First-principles data

MoSi2-type ZnTi2 (space group I4/mmm), (101) face, Ti-terminated, with Zn beneath by r2SCAN → E_vac − E_F 3.43 eV
Rb3H6TeO6Cl3 (space group R-3c), (11-20) face, Cl-terminated, with 2 Rb beneath by r2SCAN → energy of occupied surface states above the valence band maximum 0.23 eV, mean of the two principal surface stresses (tension positive) 0.3 N/m
GaInAg2Se4 (space group I-4), indium on the gallium site (InGa), at the allowed chemical potentials that minimize its formation energy by r²SCAN+rVV10 with HSE06 band edges → E_f(q = 0, E_F = E_VBM) 0.06 eV
Rh5TiMg2B2 (space group P4/mbm), (100) face, Rh-terminated, with Mg beneath by r2SCAN → displacement of surface rhodium atoms away from the middle of the slab -0.23 Å